We ran r²SCAN on a (11-20)-oriented surface of sodium lithium strontium phosphide (Na2Li2SrP2) (R-3m) (film thickness 11.1 Å) and found that its VBM depth below vacuum is 3.62 eV. We ran r²SCAN on a (0 1 0)-oriented surface of InAlBSb3 (Cm) (film thickness 8.3 Å) and found that its average nearest-neighbor distance ⟨d_NN⟩ is 2.434 Å, its z_max − z_min of the slab's atomic positions is 6.999 Å and its minimum distance between any two atoms is 2.252 Å. When neutral interstitial lithium (Li(i)) in magnesium scandium hafnium nitride (MgSc6HfN8) (C2/m) (48 atoms per supercell, pure elements as reference) is calculated with PET-OMAD-S (machine-learned potential), the formation enthalpy is 2.08 eV. We ran HSE on the (100) surface of Li2BaGeO4 (I-42m) (13.4 Å film) and found that its E_surf is 0.79 J m⁻². We ran GGA-PBEsol on a (0 1 0)-oriented surface of intermetallic PdAu3In (Cmcm) (film thickness 10.7 Å) and found that its E_surf is 1.17 J m⁻². We ran r²SCAN on intermetallic LaAg5 (P6/mmm) and found that its unit-cell edge length a is 5.602 Å and its lattice constant c is 4.690 Å. When Fe4Pt5Ni (P4/mmm) is calculated with GGA-PBEsol, the ΔE_f is -0.18 eV per atom. When a sheet of MnAs2F12 (P-1) (2-layer) is calculated with HSE, the calculated electronic band gap is 5.20 eV. We ran HSE on Zr substituting for La in La2Zn3Al6 (P31m) (1 in 6) and found that its DOS within ~0.4 eV of E_F is 0.217 states/eV per atom. We ran r²SCAN+SOC on indium-site gold (Au(In)) in rock-salt indium(III) phosphide (site fraction 1/27) and found that its substitution energy is 0.76 eV. When a (1 0 0)-oriented surface of barium nickel zinc arsenide (BaNiZnAs2) (I-4m2) (film thickness 6.1 Å) is calculated with GGA-PBEsol, the average nearest-neighbor distance ⟨d_NN⟩ is 2.544 Å, the z_max − z_min of the slab's atomic positions is 4.804 Å and the minimum distance between any two atoms is 2.271 Å. When Mn2SSe2 (R-3m) is calculated with rVV10, the unit-cell edge length a is 3.587 Å, the lattice constant c is 26.51 Å, the calculated density is 5.057 g/cm³, the average nearest-neighbor distance ⟨d_NN⟩ is 2.522 Å and the mean spacing of neighbouring layers is 8.838 Å. We ran GGA-PBEsol on the (001) surface of Ca3RhCu (Pmmn) (6.5 Å film) and found that its E_surf is 0.60 J m⁻². When a neutral germanium-on-niobium antisite (Ge(Nb)) in niobium platinum germanide (NbPtGe) (P-6m2) (36-atom host supercell) is calculated with HISS, the DOS within ~0.4 eV of E_F is 0.434 states/eV per atom. We ran PET-MAD-S 1.6+D3(BJ) (machine-learned potential) on In2Ga2S3Se3 (R3) and found that its single-crystal elastic constant C44 is 7.52 GPa and its ν_H is 0.408. When NiIn4 (R-3m) is calculated with HSEsol, the DOS within ~0.4 eV of E_F is 0.358 states/eV per atom.